Computed values

crystal  symmetry  theory  result
AlGeHSr  P-3m1  r2SCANh  calculated minimum direct band gap 1.21 eV; density 3.99 g/cm³; signed distance to the hull of all other phases (positive above) 12 meV/atom
BCu2LaS4  Ama2  HSE06  calculated minimum direct band gap 2.45 eV
Tl2AgAuTe4  I-42m  HSEsol  calculated minimum direct band gap 0.72 eV; density 8.44 g/cm³; signed distance to the hull of all other phases (positive above) 138 meV/atom
ordered AlAs0.5P0.5  P-4m2  HSE06  calculated minimum direct band gap 2.12 eV
BrITl  I4/mmm  HSE06  calculated minimum direct band gap 2.60 eV
La2Be2O5  C2/c  HSE06  calculated minimum direct band gap 5.70 eV
trisodium orthoborate  P-1  PBEsol  calculated minimum direct band gap 3.08 eV
KLu2InTe4  C2/m  HSEsol  calculated minimum direct band gap 1.57 eV; density 6.45 g/cm³; signed distance to the hull of all other phases (positive above) 11 meV/atom
Cd2InTaO6  P21/c  HSE06  calculated minimum direct band gap 3.77 eV; density 8.38 g/cm³; signed distance to the hull of all other phases (positive above) 25 meV/atom
HLa2LiO3  Immm  HSE06  calculated minimum direct band gap 3.96 eV
cubic CaZrF6  Fm-3m  HSE06  calculated minimum direct band gap 9.32 eV; density 2.61 g/cm³; signed distance to the hull of all other phases (positive above) -39 meV/atom
CoK3O4  Pmma  HSE06  calculated minimum direct band gap 1.65 eV; density 2.47 g/cm³
AcCl2H  P63/mmc  HSE06  calculated minimum direct band gap 6.12 eV; density 4.39 g/cm³
K2S2O5  P21/m  r2SCAN+rVV10  calculated minimum direct band gap 3.83 eV
Hf7O20Sn3  P2/c  r2SCANh  calculated minimum direct band gap 4.11 eV; density 8.83 g/cm³; signed distance to the hull of all other phases (positive above) 25 meV/atom
germanium disulphide  C2/m  PBE  calculated minimum direct band gap 0.76 eV